Calculated properties

dissociation of adsorbed CH₂OH into CHOH* and H* on Si-terminated t-MoSi₂(112) (tetragonal) by harmonic transition-state theory on RPBE//rev-vdW-DF2 (remark: the surface itself rearranges; the barrier may be too low, as DFT didn't follow the whole path) → log₁₀(k_−1/s⁻¹), reverse step, per site with θ = 1 for each reacting adsorbate, T = 300 °C 2.4
the reaction AlH(N(CH3)2)* → Al(N(CH3)2)* + H* on Mo(110) by harmonic transition-state theory on optB88-vdW//rev-vdW-DF2 (remark: the same calculation in rev-vdW-DF2 missed its lab check on barriers) → log₁₀(k_−1/s⁻¹), reverse step, per site with θ = 1 for each reacting adsorbate, T = 300 °C 10.8
reaction Ru(Me-amd)(CO)* → Ru(CO)* + Me-amd* on Ru(10-11), Me-amd: N,N'-dimethylacetamidinate by harmonic transition-state theory on optB88-vdW//rev-vdW-DF2 (remark: the same calculation in rev-vdW-DF2 missed its lab check on barriers) → log₁₀(k_−1/s⁻¹), reverse step, per site with θ = 1 for each reacting adsorbate, T = 300 °C 7.9
reaction cyclo[CH(SiI3)CHCHCHCH]* → cyclo[CH(SiI2)CHCHCHCH]* + I* on Si-terminated C49-TiSi2(021) (axes a < c < b) by harmonic transition-state theory on RPBE//rev-vdW-DF2 → log₁₀(k_−1/s⁻¹), reverse step, per site with θ = 1 for each reacting adsorbate, T = 300 °C 3.9, common logarithm of the reaction probability per molecule striking the surface from the gas at 300 °C -15.2